Computed values

* Ni(CH₂CHCH₂)₂ on Ni/Si-terminated NiSi(111) with 1.7 preadsorbed CH₂CHCH₂ per nm², surface cell area 1.16 nm²: RPBE//rev-vdW-DF2 (remark: the same calculation in rev-vdW-DF2 missed its lab check on clean surfaces; the layer rearranges into a higher form than its reference, and a lower one may exist) binding energy to the surface (negative if bound) -0.39 eV
* Si-Ge hydrolysis step in acidic wet etching of SiGe (modeled by the SiH(OH)₂-GeH₃ cluster) with aqueous H₃O⁺, reactants plus 3 explicit H2O, etchant conc. 1 M, direct non-adduct route: ωB97M-V/SMD//B3LYP-D4 (remark: this method missed its lab check; probably too high, as the hydronium must stay beside the bond; ωB97M-V's barriers for Ge and SiGe are far above those from measured etch rates) Gibbs energy of activation at 25 °C taken as the largest increase from the reactants or any preceding minimum 121.4 kJ/mol, log10(k_Eyring/s⁻¹) per bond at 25 °C with 1 mol/L etchant -8.5, log_10 of the per-bond second-order Eyring rate constant (M⁻¹ s⁻¹) at 25 °C in the dilute limit -8.5
* amorphous In-Zn-O with In:Zn = 1:3, O atom (bonded to 2 In and 2 Zn; 2.59 Å from the defect) at an O vacancy with one H 3.4 Å away (charge -1; as H on metal; the missing O was bonded to 4 Zn; the metals nearest to the vacant site are In at 1.8 Å, Zn at 1.9 Å, Zn at 1.9 Å, Zn at 2.7 Å and Zn at 3.1 Å): LAK on r2SCAN geometries (remark: such values missed their lab check; a learned potential made the glass; it may ionize in a larger cell; metals trap two of the electrons, and in HSE06 such forms are almost never as stable as charge +1; the sign means little, as η is near 1) NQCC C_Q for ¹⁷O -2.71 MHz
* gas-phase dissociative ionization e⁻ + Ge(hmds)(OH) → Ge(hmds)⁺ + OH + 2 e⁻, hmds: bis(trimethylsilyl)amido: ωB97M-V//ωB97X-D3(BJ) (remark: not checked against measurements) 0 K thermochemical threshold energy 10.00 eV